Calculated properties

Formula; System; Method; Remark; Log10 of the rate of crossing the barrier in s⁻¹ (from the gas at 1 Torr, per free site, 25 °C); Log10 of the rate of crossing the barrier in s⁻¹ (from the gas at 1 Torr, per free site, 250 °C); Log10 of the rate of crossing the barrier in s⁻¹ (from the gas at 1 Torr, per free site, 600 °C); Log10 of the rate constant of crossing the barrier in s⁻¹ (from the adsorbed state, 25 °C); Log10 of the rate constant of crossing the barrier in s⁻¹ (from the adsorbed state, 250 °C); Log10 of the rate constant of crossing the barrier in s⁻¹ (from the adsorbed state, 600 °C)
H-terminated Si(110) (one H per surface Si atom); etch step (*Si)(*SiH)2Si(OH) + H2O(g) → (*SiH)2Si(OH)2 + *SiH (H2O breaking the Si-Si back bond), simulation cell of 1.25 nm²; transition-state theory on r2SCAN+rVV10; this method missed its lab check on barriers; -16.3; -8.2; -3.7; -12.4; -1.9; 3.6